DFT results

Formula & Symmetry & Theory & Single-crystal elastic constant C44 [GPa] & Poisson's ratio from the Hill-averaged bulk and shear moduli & Polycrystalline longitudinal sound velocity [km s⁻¹] & Aggregate shear-wave velocity V_S [km s⁻¹] & Debye temperature derived from elastic moduli [K] \\
\hline
SrPd2Au4 & I4/mmm & PET-OMat-S (machine-learned potential) & 23.34 & 0.363 & 3.299 & 1.532 & 190.2 \\